wet-etch step in which HF, with H3O⁺ present, breaks the Si-Si bond of Si(OH)F-Si on an edge of a ten-atom silicon cluster terminated by H (cluster model of the (100) Si face), in aqueous solution, 3 further explicit waters, etchant at 1 mol/L, its parts already together, a second alternative to the lowest path found, associative path
functional: PBE0-D3(BJ)/SMD//B3LYP-D4
remark: this method missed its lab check
overall free-energy barrier ΔG‡ (25 °C, largest climb from the reactants or any earlier minimum): 95.1 kJ mol⁻¹

breaking of the Si-O bond in a cluster model of SiO2, Si(OH)2F-OSi(OH)3, on reaction with H3PO4 in the aqueous phase, no further explicit waters, etchant at 1 mol/L, associative path
functional: r2SCAN-D4/SMD//B3LYP-D4
remark: this method missed its lab check
overall free-energy barrier ΔG‡ (25 °C, largest climb from the reactants or any earlier minimum): 59.3 kJ mol⁻¹
log10 of the Eyring rate constant per bond (s⁻¹) at 25 °C and 1 M etchant: 2.4

OH⁻-mediated Ge–Si bond breaking with N(CH3)4⁺ participation in the SiGe model compound GeH(SiH3)2-SiH3 in water, 3 further explicit waters, etchant at 1 mol/L, its parts already together, direct path with no adduct
functional: LC-ωPBE-D3(BJ)/SMD//B3LYP-D4
remark: this method missed its lab check; ωB97M-V's barriers for Ge and SiGe are far above those from measured etch rates
overall free-energy barrier ΔG‡ (25 °C, largest climb from the reactants or any earlier minimum): 127.9 kJ mol⁻¹
decadic logarithm of the Eyring–Polanyi rate per bond in s⁻¹ at 25 °C with the pre-formed etchant complex at 1 mol dm⁻³: -9.6

aqueous cleavage of the Si-H bond of Si-H on the dimer of a nine-atom cage cut from Si(100) and capped with H (a cluster model of silicon) by acid hydrolysis with H3O⁺, 3 further explicit waters, etchant at 1 mol/L, direct path with no adduct
functional: LC-ωPBE-D3(BJ)/SMD//B3LYP-D4
remark: this method missed its lab check; probably too high, as the hydronium must stay beside the bond
overall free-energy barrier ΔG‡ (25 °C, largest climb from the reactants or any earlier minimum): 178.4 kJ mol⁻¹
log10 of the Eyring rate constant per bond (s⁻¹) at 25 °C and 1 M etchant: -18.5

hydrolytic cleavage of the Si–O bond in aqueous SiH3-OH, 3 further explicit waters, in pure water, associative path
functional: DLPNO-CCSD(T)/CBS//B3LYP-D4 plus ωB97M-V/SMD solvation
remark: this method missed its lab check
overall free-energy barrier ΔG‡ (25 °C, largest climb from the reactants or any earlier minimum): 108.4 kJ mol⁻¹
log10 k (Eyring, per bond, k in s⁻¹, 25 °C, pure water): -6.2

the aqueous cleavage of the Si-C bond of Si(OH)3-CF3 (a cluster model of a low-k film, as made or after a plasma) by water, 3 further explicit waters, in pure water, associative path
functional: LC-ωPBE-D3(BJ)/SMD//B3LYP-D4
remark: this method missed its lab check
overall free-energy barrier ΔG‡ (25 °C, largest climb from the reactants or any earlier minimum): 105.1 kJ mol⁻¹
log10 k (Eyring, per bond, k in s⁻¹, 25 °C, pure water): -5.6

aqueous cleavage of the Si-Si bond of SiF-Si at a corner of a ten-atom cage cut from silicon and capped with H, as on a (111) face (a cluster model of silicon) by acid hydrolysis with H3O⁺, 3 further explicit waters, etchant at 1 mol/L, an alternative to the lowest path found, direct path with no adduct
functional: ωB97M-V/C-PCM//B3LYP-D4
remark: this method missed its lab check; a structure keeps a stray imaginary mode; probably too high, as the hydronium must stay beside the bond
overall free-energy barrier ΔG‡ (25 °C, largest climb from the reactants or any earlier minimum): 184.6 kJ mol⁻¹

breaking of the Ga-O bond in a cluster model of Ga2O3, Ga(OH)F(H2O)-OGa(OH)2(H2O), on reaction with H3PO4 in the aqueous phase, 3 further explicit waters, etchant at 1 mol/L, a path on which the metal first binds the new group
functional: LC-ωPBE-D3(BJ)/SMD//B3LYP-D4
remark: this method missed its lab check; the metal has fewer neighbors than in many solids, so may react far more easily than its film; the metal may hold too few waters; ωB97M-V's barriers on metals are below measured ones; forms with a further bridge, which can be much lower, were left out
overall free-energy barrier ΔG‡ (25 °C, largest climb from the reactants or any earlier minimum): 53.4 kJ mol⁻¹
log10 of the Eyring rate constant per bond (s⁻¹) at 25 °C and 1 M etchant: 3.4